Calculations on the vapor-phase elimination of atomic Br from SiFBr to give SiF with B2GP-PLYP-D3(BJ)//ωB97X-D3(BJ) (remark: not checked against measurements) yield a bond dissociation energy at 0 K of 3.87 eV.
With r²SCAN+rVV10, we obtain for anatase TiO2:Ga,Sb (4 Ga and 4 Sb at Ti sites, 8-formula-unit cell) (lowest arrangement found, stress-free, space group P2/c) (remark: not checked against measurements) an effective coordination number of Sb of 6, a largest displacement of Sb from its ideal site of 0.06 Å and a largest displacement of O from its ideal site of 0.04 Å.